DFT results

compound; system; method; remark; vertical charge transition level above the GaAs VBM (charge -2 → -3) [eV]; reorganisation energy released in charge state -3 after vertical charge transition from -2 [eV]; vertical charge transition level above the GaAs VBM (charge -3 → -2) [eV]; reorganisation energy released in charge state -2 after vertical charge transition from -3 [eV]; offset ΔQ of the potential energy minima in the configuration coordinate diagram, -2/-3 [amu^½ Å]
arsenic vacancy near the interface between HfO2 and Ga-terminated GaAs(001); 4.7 Å from interface 1 toward the GaAs bulk, top cation-terminated (001) GaAs/HfO2 boundary, bonds to 4 Ga; hybrid DFT (HSE06); "one site in one model; a metastable level; the defect moves or rebonds away from this site; not converged with the cell's size; this method missed its lab check"; 1.38; 0.55; 0.58; 0.26; 7.5